DFT results

- wurtzite gallium(III) nitride [P6_3mc, No. 186], Mn–H defect pair (Mn_Ga–H_i), charge +1, Cs symmetry, local vibrational mode: the 4th highest of 4, mostly of atoms other than the defect's H, in a phonon gap: r2SCAN meta-GGA fraction of the mode's kinetic energy on one N atom 1.02 Å from the defect H atom 0.61, fraction of the mode's kinetic energy localized on the defect's H atom 0.07, squared amplitude of the normalized mass-weighted eigenvector on a nearby N atom (larger value of 2 such atoms) 0.04, fractional contribution of a nearby nitrogen atom to the kinetic energy of the mode (lesser of 2 such contributions) 0.02
- monoclinic hafnium dioxide, C in an interstitial position (C_i), charge +4, C1 symmetry, local vibrational mode: the highest of 4: PBEsol at r2SCAN's lattice (remark: its lab check passed, but had no case like this; the structure may be metastable in r2SCAN) harmonic wavenumber ν̃ 1080 1/cm